According to RPBE on rescaled r2SCAN geometries, Br trapped at a vacancy in Ir (Fm-3m) (remark: not checked against measurements; the small cell strains the interstitial, raising its energy) has a log10 of the vacancies per host atom needed to trap half of the Br (100 °C) of -102.5, a log10 of the vacancies per host atom needed to trap half of the Br (400 °C) of -57.7 and a log10 of the vacancies per host atom needed to trap half of the Br (800 °C) of -37.0.